Ta8GeTe (P4/nmm); DFT (PBE); formation energy -0.15 eV/atom
SrNi4Si4 (I4/m); DFT (r2SCAN); formation energy -0.53 eV/atom
rocksalt cesium fluoride (Fm-3m); r2SCAN+rVV10; formation energy -2.92 eV/atom; vs observed: formation enthalpy = -554.7 kJ/mol (298 K)
BaLu2F8 (I-4m2); DFT (PBE); formation energy -3.70 eV/atom
GaAsO3 (P-1); r2SCAN+rVV10; formation energy -1.65 eV/atom
YCuOSe (P4mm); r2SCAN+rVV10; formation energy -2.19 eV/atom
copper cobaltite (I41/amd); DFT (r2SCAN); formation energy -1.19 eV/atom
TlPt2Se3 (P-3m1); vdW-DF-cx; formation energy -0.40 eV/atom